| compound | space group | system | functional | remark | isotropic hyperfine parameter a for ¹⁷O [MHz] | anisotropic part b of the ¹⁷O hyperfine interaction (A∥ = a_iso + 2b) [MHz] | nuclear quadrupole coupling constant of ¹⁷O [MHz] | Voronoi spin population of the atom [electrons] |
|---|---|---|---|---|---|---|---|---|
| monoclinic hafnia | P21/c | Sn_Hf-Ta_Hf associate, charge 0, spin 1/2, about C1 symmetry, nucleus: O with 3 Hf at 2.10 to 2.21 Å and 1 Sn at 2.36 Å, 2.36 Å from the atom with the most spin | DD-PBE0 on HSE06 geometries | this charge is never the stable one | -64.9 | -7.15 | -1.41 | 0.061 |